Calculated properties

* C2/m Al2O3(100) on Pm-3m RuAl(110): r²SCAN+rVV10 (remark: an idealized interface; this method failed its lab check) inverse interface capacitance (electronic and ionic response) 0.3 m²/F, relaxed-ion EOT penalty 0.1 angstrom
* Pca21 ZrO2(210) on P4/mmm TiAl(101): r²SCAN+rVV10 (remark: an idealized interface; this method failed its lab check) inverse interface capacitance (electronic and ionic response) -0.1 m²/F, relaxed-ion EOT penalty 0.0 angstrom
* cubic Fe(100) covered by hexagonal BeO(11-20): r²SCAN+rVV10 (remark: an idealized interface; this method failed its lab check) inverse interface capacitance (electronic and ionic response) -0.8 m²/F, relaxed-ion EOT penalty -0.3 angstrom
* P3221 SiO2(10-10) on Fm-3m Pt(111): r²SCAN+rVV10 (remark: an idealized interface; this method failed its lab check) inverse interface capacitance (electronic and ionic response) -2.5 m²/F, relaxed-ion EOT penalty -0.9 angstrom
* ML ZrS2 covered by SiO2(101) [P41212]: r²SCAN+rVV10 (remark: an idealized interface; this method failed its lab check) inverse interface capacitance (electronic and ionic response) 0.6 m²/F, relaxed-ion EOT penalty 0.2 angstrom
* cubic TaC(100) covered by tetragonal Zr3GeO8(001): r²SCAN+rVV10 (remark: an idealized interface; this method failed its lab check) inverse interface capacitance (electronic and ionic response) -0.5 m²/F, relaxed-ion EOT penalty -0.2 angstrom
* Pbca HfO2(010) on I4/mmm WSi2(001): r²SCAN+rVV10 (remark: an idealized interface; this method failed its lab check) inverse interface capacitance (electronic and ionic response) 0.3 m²/F, relaxed-ion EOT penalty 0.1 angstrom
* hexagonal Co(0001) covered by hexagonal BN(0001): r²SCAN+rVV10 (remark: an idealized interface; this method failed its lab check) inverse interface capacitance (electronic and ionic response) -6.0 m²/F, relaxed-ion EOT penalty -2.1 angstrom
* tetragonal MoO2(001) covered by tetragonal Zr3GeO8(001): r²SCAN+rVV10 (remark: an idealized interface; this method failed its lab check) inverse interface capacitance (electronic and ionic response) 1.9 m²/F, relaxed-ion EOT penalty 0.7 angstrom
* cubic FeCo(110) covered by cubic ZrO2(110) (distorted by relaxation): r²SCAN+rVV10 (remark: it rests on a soft mode; an idealized interface; this method failed its lab check) inverse interface capacitance (electronic and ionic response) 0.8 m²/F, relaxed-ion EOT penalty 0.3 angstrom
* hexagonal Ti(0001) covered by rhombohedral YOF(01-12): r²SCAN+rVV10 (remark: an idealized interface; this method failed its lab check) inverse interface capacitance (electronic and ionic response) -1.3 m²/F, relaxed-ion EOT penalty -0.4 angstrom
* Pnma LaLuO3(111) on P63/mmc Ru(10-11): r²SCAN+rVV10 (remark: it rests on a soft mode; an idealized interface; this method failed its lab check) inverse interface capacitance (electronic and ionic response) 0.4 m²/F, relaxed-ion EOT penalty 0.2 angstrom